Simulation summary

## ordered Ti0.75Zr0.25O2 (P-4m2, #115), constrained to the Hf3ZrO8 lattice
GW (G0W0 from PBE) results
calculated electronic band gap: 3.11 eV